interstitial H near the Si(001)/Si4O5N2 interface, 8.2 Å into the Si from interface 2, bonded to 2 Si at charge +1, bonded to 1 Si at charge -1
functional: HISS
remark: one site in one model; shallow levels aren't counted
stable charge with the Fermi level at the VBM of Si: 1 e
stable charge with the Fermi level at the CBM of Si: -1 e

Si vacancy near the SiO2/Si(001) interface (model 3), Si side of interface 2, 4.8 Å in, site bound to 4 Si
functional: TASK
remark: one site in one model; shallow levels aren't counted; a nearby site is lower; a lower state of another sort isn't counted; the defect moves or rebonds away from this site
stable charge with the Fermi level at the VBM of Si: 0.00 e
stable charge with the Fermi level at the CBM of Si: -1 e

an N vacancy with added 2 H near the interface of Si3N4 on Si(001), 0.1 Å into the Si from interface 1
functional: TASK
remark: one site in one model; shallow levels aren't counted
stable charge with the Fermi level at the VBM of Si: 1 e
stable charge with the Fermi level at the CBM of Si: 0.00 e

a Si dangling bond (backed by three Si) near the interface of HfO2/SiO2 on Si(001), 0.7 Å into the Si from interface 4, the lower (001) face of Si against SiO2
functional: TASK
remark: one site in one model; shallow levels aren't counted
stable charge with the Fermi level at the VBM of Si: 0.00 e
stable charge with the Fermi level at the CBM of Si: -1 e